Simulation summary

PBEsol on HSE06 geometries run on w-aluminum nitride, complex of a germanium dopant on an aluminum site and a magnesium dopant on an aluminum site, charge +1, spin 1/2, about Cs symmetry, nucleus: Al with 4 N at 1.87 to 1.91 Å, 1.91 Å from the atom with the most spin, mean of 2 alike finished: quadrupole coupling eQVzz/h of ²⁷Al = 4.65 MHz, net spin on the atom (in its Voronoi cell) = 0.000 electrons